tetragonal ScPtCuZn (I4̄m2), on the lattice of ScPtPdZn by HSE06 hybrid DFT -> lowest ω_opt(Γ) (< 0 if imaginary) 90.51 1/cm
tetragonal Co₂NiZnN (P4/mmm) by r2SCAN meta-GGA -> lowest ω_opt(Γ) (< 0 if imaginary) 152.1 1/cm
Be2Zn2TeS3 (Cm) by r2SCAN meta-GGA -> lowest ω_opt(Γ) (< 0 if imaginary) 74.38 1/cm
high-pressure clinoenstatite (MgSiO₃), -2.25% biaxial strain in the (001) plane, other dimensions held by PET-OMat-S (machine-learned potential) -> lowest ω_opt(Γ) (< 0 if imaginary) 165.9 1/cm
Ti2ZnPb (P4/mmm) by DFT (PBEsol) -> lowest ω_opt(Γ) (< 0 if imaginary) 126.0 1/cm
tetragonal NbNiCu₂ (P4mm) by HSE06 hybrid DFT -> lowest ω_opt(Γ) (< 0 if imaginary) 138.6 1/cm
CuAsS (P-3m1) by HISS -> lowest ω_opt(Γ) (< 0 if imaginary) 56.88 1/cm
trigonal ZrTi₃N₂S₂ (P3m1) by SevenNet-0 (machine-learned potential) -> lowest ω_opt(Γ) (< 0 if imaginary) 103.4 1/cm
monoclinic ordered InP₀.₄As₀.₆ (C2) by DFT (PBEsol) -> lowest ω_opt(Γ) (< 0 if imaginary) 60.92 1/cm
PbZrP2O8 (P-3m1), on the lattice of BaZrP2O8 by SevenNet-0 (machine-learned potential) -> lowest ω_opt(Γ) (< 0 if imaginary) -89.14 1/cm
rhombohedral CdPbPAs (R3m) by DFT (PBEsol) (remark: metallic, and in good metals electrons carry most of the heat; the lattice part leaves out scattering by electrons, so may be too high) -> lowest ω_opt(Γ) (< 0 if imaginary) 37.40 1/cm, average lattice thermal conductivity at 300 K 8.622 W/(m K), κph(300 K) perpendicular to the c axis 10.05 W/(m K), c-axis component of the lattice thermal conductivity tensor at 300 K 5.771 W/(m K), direction-averaged lattice contribution to the thermal conductivity at 300 K with every element isotopically pure 8.719 W/(m K)
monoclinic W₂AlGaS₈ (Cm), +2.25% shear strain between [010] and [100] by r2SCAN meta-GGA -> lowest ω_opt(Γ) (< 0 if imaginary) 83.73 1/cm
Rb2YH5 (I4mm) by WC -> lowest ω_opt(Γ) (< 0 if imaginary) -136.2 1/cm
tetragonal ordered InTe₀.₅Se₀.₅ (P4mm) by DFT (PBEsol) -> lowest ω_opt(Γ) (< 0 if imaginary) 35.90 1/cm, phonon resistivity ρph perpendicular to c at T = 300 K 29.32 μΩ-cm, e-ph resistivity at 300 K (I ∥ c) 49.71 μΩ-cm, dimensionless electron–phonon coupling λel-ph 0.927, electron MFP at 300 K 4.217 nm
Zr2VN3 (Immm) by MACE-MPA-0 (machine-learned potential) -> lowest ω_opt(Γ) (< 0 if imaginary) 92.45 1/cm
orthorhombic NbRuIrCo (Pmmm), at 1.5 GPa by DFT (PBEsol) -> lowest ω_opt(Γ) (< 0 if imaginary) 147.4 1/cm
SrMgZn2Ga (Imm2) by PET-OMAD-S (machine-learned potential) -> lowest ω_opt(Γ) (< 0 if imaginary) 98.81 1/cm
AlB4P5 (R3m) by DFT (PBEsol) -> lowest ω_opt(Γ) (< 0 if imaginary) 89.51 1/cm
rhombohedral Ga₇P₃As₃Sb (R3m), +2.4% uniaxial strain along [0001] by DFT (PBEsol) -> lowest ω_opt(Γ) (< 0 if imaginary) 33.24 1/cm
cubic Sr₆SnGeNF (F4̄3m) by DFT (PBEsol) -> lowest ω_opt(Γ) (< 0 if imaginary) -36.33 1/cm
hexagonal Ca₂Zn₂Sb₂O (P6₃/mmc) by r2SCAN meta-GGA -> lowest ω_opt(Γ) (< 0 if imaginary) 41.21 1/cm
monoclinic BeMg₃Te₄ (Cm) by r2SCAN meta-GGA -> lowest ω_opt(Γ) (< 0 if imaginary) 43.32 1/cm, one-third of the trace of the high-frequency dielectric tensor 5.437, long-wavelength refractive index n∞ averaged over polarisation directions 2.332
tetragonal TiNi₆In (P4/mmm) by DFT (PBEsol) -> lowest ω_opt(Γ) (< 0 if imaginary) 124.9 1/cm, phonon resistivity ρph perpendicular to c at T = 300 K 15.87 μΩ-cm, e-ph resistivity at 300 K (I ∥ c) 21.48 μΩ-cm, dimensionless electron–phonon coupling λel-ph 0.108, electron MFP at 300 K 12.89 nm
trigonal La₃YS₆ (P3m1) by r2SCAN meta-GGA -> lowest ω_opt(Γ) (< 0 if imaginary) 53.61 1/cm